hexagonal ordered InGa0.5Al0.5O3 in P-6m2, neutral In vacancy (V(In)), 30-atom cell
functional: HSE03
calculated widest gap near the Fermi level: 2.520 eV
calculated gap between filled and empty levels: 0.061 eV
net spin moment of the cell: 3 μB
largest spin moment on one atom: 0.355 μB

tetragonal ordered NaMnAs0.5Sb0.5 in P4mm, neutral Sb vacancy (V(Sb)), 24-atom cell, from the pure elements
functional: AM05
remark: doubtful: it includes the strain energy of another functional's geometry
defect formation energy: 2.91 eV

monoclinic ordered Si0.75Ge0.25(010) in Cc, 10.1 Å film, hydrogen-capped
functional: GGA-PBE
ionization energy: 4.22 eV

LaPtNiSi2 in I4mm, (100) surface, 8.3 Å film
functional: WC
work function: 3.96 eV

monoclinic ordered Zr0.5Ti0.5Se2 in P2/m, 2D sheet, 2 layers
functional: vdW-DF-cx
remark: doubtful
density of states within about 0.2 eV of the Fermi level: 0.145 states/eV per atom

orthorhombic ordered Zr0.5Ti0.5Si2(010) in Amm2, 3.6 Å film
functional: GGA-PBEsol
surface energy: 2.24 J/m2

orthorhombic magnesium orthostannate in Pbam
functional: HSE
calculated band gap: 4.35 eV

tetragonal ordered Hf1.5Ti0.5CN in P4mm, S atom occupying a N lattice site (S(N)) (next to 2 Hf and 4 Ti), 1 in 8
functional: SevenNet-0 (machine-learned potential)
substitution energy: 1.08 eV

YB2C2 in P4/mbm, La substituting for Y, 1 in 8
functional: r²SCAN
density of states within about 0.4 eV of the Fermi level: 0.172 states/eV per atom

rhombohedral TlBiSeTe in R3m, neutral Se vacancy (V(Se)), 28-atom cell, from the pure elements
functional: DFT-LDA
remark: doubtful
defect formation energy: 1.71 eV

β-cobalt aluminide, neutral Al vacancy (V(Al)), 32-atom cell, Co-rich
functional: GGA-PBE
defect formation energy: 1.92 eV

monoclinic Al3P2As in Cm
functional: GGA-PBE
energy of formation: -0.58 eV/atom